gas-phase reaction Cu(iPrCp) → Cu + iPrCp
functional: CCSD(T)//PBE0-D3(BJ)
remark: not checked against measurements; the program warned about an electronic state
BDE_298: 252.3 kJ/mol